chromium tetrafluoride (CrF4) (P21/c); r2SCAN+U+rVV10; average electron effective mass: 5.60 mₑ